ZnGeO₃ (space group Amm2, No. 38) was studied in r²SCAN shifted to the HSE06 gap, where its n∞ equals 1.71, its high-frequency dielectric constant ε∞ equals 2.91, its optical constant n at 589 nm equals 1.73, its long-wavelength Δn equals 0.074, its double refraction for 589 nm light equals 0.079 and its Abbe number Vd equals 38. C₁₄H₈ClCrHgNO₃ (space group P2₁, No. 4) was studied in r²SCAN+rVV10 shifted to the HSE06 gap, where its n∞ equals 1.96, its high-frequency dielectric constant ε∞ equals 3.83, its optical constant n at 589 nm equals 2.04, its long-wavelength Δn equals 0.076, its double refraction for 589 nm light equals 0.064 and its Abbe number Vd equals 14. Na₂BaBiH (space group P4/mmm, No. 123) was studied in r²SCAN+rVV10 shifted to the HSE06 gap, where its n∞ equals 3.03, its high-frequency dielectric constant ε∞ equals 9.19, its optical constant n at 589 nm equals 3.63, its long-wavelength Δn equals 0.189, its double refraction for 589 nm light equals 0.149 and its photon energy hν at the 1 per micron onset of direct absorption equals 1.17 eV. MgSc₂Se₄ (space group I-42d, No. 122) was studied in r²SCAN shifted to the HSE06 gap, where its n∞ equals 2.72, its high-frequency dielectric constant ε∞ equals 7.42, its optical constant n at 589 nm equals 3.13, its long-wavelength Δn equals 0.066, its double refraction for 589 nm light equals 0.184 and its photon energy hν at the 1 per micron onset of direct absorption equals 2.17 eV. DyAl3C3 (space group P63/mmc) was studied in r²SCAN shifted to the HSE06 gap, where its n∞ equals 3.08, its high-frequency dielectric constant ε∞ equals 9.49, its optical constant n at 589 nm equals 3.56, its long-wavelength Δn equals 0.124, its double refraction for 589 nm light equals 0.209 and its photon energy hν at the 1 per micron onset of direct absorption equals 1.63 eV. Within r²SCAN+U+rVV10 shifted to the HSE06 gap, Tl₂WBr₆ (space group I4/m, No. 87) is found to have a n∞ of 2.34, a high-frequency dielectric constant ε∞ of 5.49, an optical constant n at 589 nm of 2.89, a long-wavelength Δn of 0.143, a double refraction for 589 nm light of 0.804 and a photon energy hν at the 1 per micron onset of direct absorption of 1.87 eV. Within r²SCAN+rVV10 shifted to the HSE06 gap, Ba₂MgAsP (space group Cmc2₁, No. 36) is found to have a n∞ of 2.79, a high-frequency dielectric constant ε∞ of 7.78, an optical constant n at 589 nm of 3.37, a long-wavelength Δn of 0.085, a double refraction for 589 nm light of 0.115 and a photon energy hν at the 1 per micron onset of direct absorption of 1.85 eV. Ba2SrUO6 (space group P21/c) was studied in r²SCAN shifted to the HSE06 gap+SOC, where its n∞ equals 1.92, its high-frequency dielectric constant ε∞ equals 3.69, its optical constant n at 589 nm equals 1.96, its long-wavelength Δn equals 0.017, its double refraction for 589 nm light equals 0.018 and its Abbe number Vd equals 36. K₂LiBaBr₅ (space group Cmc2₁, No. 36) was studied in r²SCAN+rVV10 shifted to the HSE06 gap, where its n∞ equals 1.75, its high-frequency dielectric constant ε∞ equals 3.06, its optical constant n at 589 nm equals 1.78, its long-wavelength Δn equals 0.015, its double refraction for 589 nm light equals 0.015 and its Abbe number Vd equals 35. Within r²SCAN shifted to the HSE06 gap, NaCuF2 (space group R-3m) is found to have a n∞ of 1.62, a high-frequency dielectric constant ε∞ of 2.64, an optical constant n at 589 nm of 1.66, a long-wavelength Δn of 0.195, a double refraction for 589 nm light of 0.229 and an Abbe number Vd of 24. Na₉LaSi₄S₁₂ (space group C2, No. 5) was studied in r²SCAN shifted to the HSE06 gap, where its n∞ equals 2.07, its high-frequency dielectric constant ε∞ equals 4.29, its optical constant n at 589 nm equals 2.15, its long-wavelength Δn equals 0.089, its double refraction for 589 nm light equals 0.101 and its Abbe number Vd equals 19. Within r²SCAN+rVV10 shifted to the HSE06 gap, C₁₀H₄Br₄N₂ (space group Cc, No. 9) is found to have a n∞ of 1.89, a high-frequency dielectric constant ε∞ of 3.56, an optical constant n at 589 nm of 1.95, a long-wavelength Δn of 0.296, a double refraction for 589 nm light of 0.332 and an Abbe number Vd of 20.